crystal & space group & system & theory & density of states within about 0.4 eV of the Fermi level [states/eV per atom] \\
\hline
Sr5Pb3F & Fmmm & As substituting for Pb (9-fold site), 1 in 12 & optB88-vdW & 0.530 \\